Computed values

- clean (111) surface of iridium, surface Ir atom (bonded to 9 Ir, and to Cl and Hf of the adsorbate; 0.1 Å above the adsorbate-free surface's top heavy atom) beside intact adsorbed HfCl4, adsorbate coverage of 0.98 per nm²: r2SCAN+rVV10 shortest Ir–Ir bond length 2.68 Å, longest Ir–Ir bond 2.84 Å, interatomic distance of the Ir-Cl bond (substrate to adsorbate) 2.47 Å, interatomic distance of the Ir-Hf bond (substrate to adsorbate) 3.02 Å